First-principles data

r2SCAN+rVV10 predicts that CrSbSe3 (chromium antimony triselenide) (space group P21/m) has an elastic modulus c46 of -0.3 GPa.
r2SCAN gives LuFe6Sn6 (space group P6/mmm) an elastic modulus c11 of 202 GPa, an elastic modulus c12 of 61.3 GPa, an elastic modulus c13 of 42.7 GPa, an elastic modulus c33 of 253 GPa and an elastic modulus c44 of 47.6 GPa.
r2SCAN predicts that GdAl (space group Cmcm) has an elastic modulus c44 of 45.4 GPa, an elastic modulus c55 of 31.2 GPa and an elastic modulus c66 of 45.2 GPa.
r2SCAN gives HfAu4In (space group C2/m) an elastic modulus c46 of -1.1 GPa.